formula & symmetry & case & method & remark & result \\
\hline
Ti₃Ni₄ & R-3 & - & vdW-DF2 & - & mean density of states in a window of roughly ±0.4 eV centred on EF 0.931 states/eV per atom \\
Ta₅Al₃C & P-31m & Zn atom occupying an Al lattice site (Zn_Al), on 1 of 18 sublattice sites & HSE06 hybrid DFT & - & mean density of states in a window of roughly ±0.4 eV centred on EF 0.295 states/eV per atom \\
MnCo₅Ga₆ & Immm & neutral Mn-on-Co antisite (Mn_Co) (site 2 of 3), 24-atom supercell & DFT (PBEsol) & doubtful & mean density of states in a window of roughly ±0.4 eV centred on EF 0.679 states/eV per atom; spin polarisation in the vicinity of the Fermi level -31.95 %; net μ_spin per cell 3.445 μ_B; largest local spin magnetic moment μ_spin 2.429 μ_B \\
Ti₆CuZn & P4/mmm & neutral Ti-on-Cu antisite (Ti_Cu), 32-atom supercell & DFT-LDA & - & mean density of states in a window of roughly ±0.4 eV centred on EF 1.352 states/eV per atom \\
AuAg5In2 & Pbam & neutral In-on-Ag antisite (site 2 of 3), 32-atom cell & r²SCAN+D3(BJ)-ATM & - & mean density of states in a window of roughly ±0.4 eV centred on EF 0.280 states/eV per atom \\
MgHfZr₆ & P4/mmm & Mn atom occupying a Zr lattice site (Mn_Zr) (next to 4 Hf and 8 Zr), on 1 of 24 sublattice sites & r2SCAN meta-GGA & - & mean density of states in a window of roughly ±0.4 eV centred on EF 1.133 states/eV per atom; spin polarisation in the vicinity of the Fermi level 0.64 %; largest local spin magnetic moment μ_spin 4.144 μ_B \\
Cu2ZnO4 & R3m & - & DFT (PBEsol) & - & mean density of states in a window of roughly ±0.4 eV centred on EF 0.730 states/eV per atom \\
Ca₆Mg₂O & Fm-3m & P atom occupying an O lattice site (P_O), on 1 of 4 sublattice sites & DFT-LDA & - & mean density of states in a window of roughly ±0.4 eV centred on EF 0.841 states/eV per atom \\
SrCaCu₂As₂ & P-3m1 & Si atom occupying an As lattice site (Si_As), on 1 of 8 sublattice sites & DFT (PBEsol) & - & mean density of states in a window of roughly ±0.4 eV centred on EF 0.165 states/eV per atom \\
Mg5Y & R32 & neutral Y vacancy, 24-atom cell & optB88-vdW & - & mean density of states in a window of roughly ±0.4 eV centred on EF 0.631 states/eV per atom \\
Ta2W4PS9Se2 & P1 & far pair & rev-vdW-DF2 & - & mean density of states in a window of roughly ±0.4 eV centred on EF 0.444 states/eV per atom \\
Ti₂RhNiSb₂ & R3m & - & DFT (PBEsol) & - & mean density of states in a window of roughly ±0.4 eV centred on EF 0.937 states/eV per atom \\
ScTiSnN & P6₃mc & neutral Ti-on-Sn antisite (Ti_Sn), 32-atom supercell & HSE06 hybrid DFT & - & mean density of states in a window of roughly ±0.4 eV centred on EF 0.397 states/eV per atom \\
TiTaAlN & P-6m2 & neutral Ti-on-Ta antisite (Ti_Ta), 32-atom supercell & MVS & - & mean density of states in a window of roughly ±0.4 eV centred on EF 0.397 states/eV per atom \\
K8Na3Tl13 & R-3m & - & r²SCAN+SOC & doubtful: the average over energy may be far from the value at the Fermi level itself, and can even change the other way & mean density of states in a window of roughly ±0.4 eV centred on EF 0.336 states/eV per atom \\
D022 TaPd₃ & I4/mmm & Zn atom occupying a Pd lattice site (Zn_Pd) (site 1 of 2), on 1 of 27 sublattice sites & DFT (PBEsol) & - & mean density of states in a window of roughly ±0.4 eV centred on EF 0.402 states/eV per atom \\
Sc₆In₂O & Fm-3m & neutral Sc-site vacancy (V_Sc), 36-atom supercell & HSE06 hybrid DFT & - & mean density of states in a window of roughly ±0.4 eV centred on EF 0.806 states/eV per atom \\
YNiZn4 & P-6m2 & Ga substituting for Zn (8-fold site), 4.17% Ga & DFT (PBEsol) & - & mean density of states in a window of roughly ±0.4 eV centred on EF 0.514 states/eV per atom \\
Sr₃Sn₄Sb & I4/mcm & Ba atom occupying a Sr lattice site (Ba_Sr) (11-fold site), on 1 of 12 sublattice sites & HISS & - & mean density of states in a window of roughly ±0.4 eV centred on EF 0.401 states/eV per atom \\
RhZnSb & F-43m & Si atom occupying a Sb lattice site (Si_Sb), on 1 of 8 sublattice sites & DFT-LDA & - & mean density of states in a window of roughly ±0.4 eV centred on EF 0.552 states/eV per atom \\
Y₂Pt₄Ga₃Si & P-4m2 & Pb atom occupying a Si lattice site (Pb_Si), on 1 of 4 sublattice sites & optB88-vdW & - & mean density of states in a window of roughly ±0.4 eV centred on EF 0.472 states/eV per atom \\
CaYPd₅Ge₂ & P4/mmm & - & HSE06 hybrid DFT & - & mean density of states in a window of roughly ±0.4 eV centred on EF 0.390 states/eV per atom \\
Sc₄CNO₂ & I4/mmm & neutral O-site vacancy (V_O), 40-atom supercell & DFT-LDA & - & mean density of states in a window of roughly ±0.4 eV centred on EF 0.220 states/eV per atom \\
TiNb₃ & Fm-3m & neutral Nb-site vacancy (V_Nb) (next to 4 Nb and 4 Ti), 32-atom supercell & HSE06 hybrid DFT & - & mean density of states in a window of roughly ±0.4 eV centred on EF 1.226 states/eV per atom \\